DFT results

Calculations on a shorted capacitor of polar (Pca21) Hf0.5Zr0.5O2 (111) between Pt(111) electrodes (6 cation planes thick, ordered alloy, fcc Pt strained to fit the film, abrupt single-domain model, polarization counted from cubic fluorite, polarized from bottom to top, with one O vacancy just under cation plane 6 from the bottom (by its place in the cubic fluorite), on a site that is fourfold in the bulk, one per 45 Å², neutral cell) with r2SCAN+rVV10 (remark: not checked against measurements; an electrode reconstructed) yield an excess Bader electron count due to the defect, summed over the bottom electrode's own atoms of 0.10 and a defect-induced Bader electron gain of the top electrode's own atoms of 0.73.